compound, space group, system, method, remark, γ_surf [J/m²]
Ag3In, Pmmn, "(001) surface, 15.3 Å film", DFT-r2SCAN, -, 0.69
Pd₃S, "Cmcm, No. 63", "(1 0 0)-oriented surface, film 14.6 angstroms in thickness", DFT-r2SCAN, -, 1.37
Au₂Cu₈Si, "C2/m, No. 12", "(1 0 0)-oriented surface, film 19.0 angstroms in thickness", r2SCAN+SOC, doubtful: it includes the strain energy of another functional's geometry, 1.50
Au₆Cu₅, "Immm, No. 71", "(0 0 1)-oriented surface, film 17.8 angstroms in thickness", DFT-HSE06, doubtful: it includes the strain energy of another functional's geometry, 1.05
YTi₆Sn₄, "R3̄m, No. 166", "(101̄1)-oriented surface, film 14.5 angstroms in thickness", DFT-PBEsol, -, 1.75
NiCuSn₆, "R3̄, No. 148", "(112̄0)-oriented surface, film 9.3 angstroms in thickness", DFT (LDA), doubtful: it includes the strain energy of another functional's geometry, 0.87
CsBC2F8, P21/m, "(010) surface, 11.3 Å film", DFT-PBEsol, -, 0.07
Ra₂TeF₂, "I4/mmm, No. 139", "(1 0 0)-oriented surface, film 8.9 angstroms in thickness", DFT-PBEsol, -, 0.69